Calculated properties

formula  symmetry  functional  volume [Å³/atom]
orthorhombic Ni3YSi2  Cmmm  r²SCAN  13.5